{"compound": "AgGaTeS (110) surface", "space_group": "I212121, No. 24", "system": "top layer AgGaTe2, then S and, on the other side, top layer S, then AgGa", "method": "r²SCAN+rVV10", "mean surface energy [J/m²]": 0.45, "mean tensile surface stress averaged over directions [N/m]": 0.6}
{"compound": "Hf8C4N", "space_group": "R-3m", "system": "(01-12) surface, ending in Hf4C2 over Hf4C2N and, on the other side, ending in Hf4C2N over Hf4C2", "method": "r²SCAN", "mean surface energy [J/m²]": 2.02, "mean tensile surface stress averaged over directions [N/m]": 2.8}
{"compound": "YPdGa (100) surface", "space_group": "Pnma, No. 62", "system": "top layer Y, then Y and, on the other side, top layer Ga, then Pd", "method": "r²SCAN", "mean surface energy [J/m²]": 1.39, "mean tensile surface stress averaged over directions [N/m]": 0.8}
{"compound": "MgPt5As (100) surface", "space_group": "P4/mmm, No. 123", "system": "top layer MgPt2, then Pt3As and, on the other side, top layer Pt3As, then MgPt2", "method": "r²SCAN", "mean surface energy [J/m²]": 1.90, "mean tensile surface stress averaged over directions [N/m]": 2.2}
{"compound": "KCdZn2(BO3)2F (0001) surface", "space_group": "P-31c, No. 163", "system": "top layer Zn, then BO3 and, on the other side, top layer KF, then Zn", "method": "r²SCAN", "mean surface energy [J/m²]": 0.40, "mean tensile surface stress averaged over directions [N/m]": 0.3}
{"compound": "Fe7Sn8 (001) surface", "space_group": "P2/m, No. 10", "system": "top layer Sn, then Fe", "method": "r²SCAN", "mean surface energy [J/m²]": 0.90, "mean tensile surface stress averaged over directions [N/m]": 0.6}
{"compound": "Tl2Te3", "space_group": "C2/c", "system": "(001) surface, ending in Te over Tl and, on the other side, ending in Te over Te and Tl", "method": "r²SCAN+rVV10", "mean surface energy [J/m²]": 0.32, "mean tensile surface stress averaged over directions [N/m]": 0.3}
{"compound": "Th6Mn23-type Zr6Fe23 (110) surface", "system": "top layer a half-occupied layer of Fe, then 2 Zr and, on the other side, top layer a half-occupied layer of Fe, then Zr2Fe11", "method": "r²SCAN", "mean surface energy [J/m²]": 2.40, "mean tensile surface stress averaged over directions [N/m]": 1.7}
{"compound": "Zr5Ga2C3 (0001) surface", "space_group": "R-3m, No. 166", "system": "top layer Zr, then C and, on the other side, top layer Ga, then Zr and C", "method": "r²SCAN", "mean surface energy [J/m²]": 2.04, "mean tensile surface stress averaged over directions [N/m]": 2.2}
{"compound": "SrFeCoGe2 (103) surface", "space_group": "I-4m2, No. 119", "system": "top layer a half-occupied layer of Fe, then Ge and, on the other side, top layer a half-occupied layer of Fe, then Co", "method": "r²SCAN", "mean surface energy [J/m²]": 1.03, "mean tensile surface stress averaged over directions [N/m]": 0.6}
{"compound": "Pd5ZnSe", "space_group": "P4/mmm", "system": "(100) surface, ending in Pd3Se over Pd2Zn and, on the other side, ending in Pd2Zn over Pd3Se", "method": "r²SCAN", "mean surface energy [J/m²]": 1.26, "mean tensile surface stress averaged over directions [N/m]": 1.3}
{"compound": "Ba3Rh2RuO9 (01-12) surface", "space_group": "R3m, No. 160", "system": "top layer a half-occupied layer of O, then BaO", "method": "r²SCAN", "mean surface energy [J/m²]": 1.06, "mean tensile surface stress averaged over directions [N/m]": 0.6}
{"compound": "Ca2Ir2Ge (001) surface", "space_group": "C2/c, No. 15", "system": "top layer Ge, then Ca and, on the other side, top layer Ca, then Ir", "method": "r²SCAN", "mean surface energy [J/m²]": 1.33, "mean tensile surface stress averaged over directions [N/m]": 1.9}
{"compound": "3R-WS2 (0001) surface", "system": "top layer S, then W", "method": "r²SCAN+rVV10", "mean surface energy [J/m²]": 0.19, "cleavage energy [meV/Å²]": 23.6, "mean tensile surface stress averaged over directions [N/m]": 0.1}
{"compound": "Ag2GaBSe4 (101) surface", "space_group": "I-4, No. 82", "system": "top layer Se, then Ga and, on the other side, top layer Ag, then Se and Ag", "method": "r²SCAN", "mean surface energy [J/m²]": 0.39, "mean tensile surface stress averaged over directions [N/m]": -0.2}
{"compound": "Mn2S3 (0001) surface", "space_group": "R-3, No. 148", "system": "top layer 3 S, then 3 Mn and, on the other side, top layer Mn, then 3 S", "method": "r²SCAN", "mean surface energy [J/m²]": 0.55, "mean tensile surface stress averaged over directions [N/m]": 0.3}